| Formula | Case | Functional | Remark | Highest occupied electronic level measured from that of the polar Pca2_1 film, with energies lined up at the anions [eV] | E_CBM − E_CBM(polar Pca21 film), aligned at the anions [eV] |
|---|---|---|---|---|---|
| tetragonal (P42/nmc) ZrO2 with Al on 12.5% of the cation sites and compensating vacancies on 3.12% of the O sites | clamped to the polar phase's (001) plane at -2% biaxial strain, in its own lowest orientation, one quasi-random Zr28Al4O62 cell | HSE06 on r²SCAN+rVV10 geometries | not checked against measurements; the polar phase is strongly distorted; the tetragonal cell is distorted, and is tetragonal only on average | -0.20 | -0.01 |
| polar o-Hf0.5Zr0.5O2 with 12.5% of the cations replaced by La and 3.12% of the O sites left vacant as compensation | clamped to the polar phase's (111) plane at +2% biaxial strain, in its own lowest orientation, one quasi-random Hf14Zr14La4O62 cell | HSE06 on r²SCAN+rVV10 geometries | not checked against measurements; the polar phase is strongly distorted; the best-oriented polar phase is strongly distorted | 0.00 | 0.04 |
| O-deficient, Nd-doped monoclinic ZrO2 (P21/c), 6.25% of cation sites holding Nd and 1.56% of O sites empty for charge neutrality | clamped to the polar phase's (001) plane at -2% biaxial strain, in its own lowest orientation, one quasi-random Zr30Nd2O63 cell | HSE06 on r²SCAN+rVV10 geometries | not checked against measurements; 4f levels left out | -0.12 | 0.02 |
| HfO2 in the antipolar Pbca structure with a cation-site Ce doping level of 12.5% | clamped to the polar phase's (001) plane at +2% biaxial strain, in its own lowest orientation, one quasi-random Hf28Ce4O64 cell | HSE06 on r²SCAN+rVV10 geometries | not checked against measurements | -0.09 | 0.03 |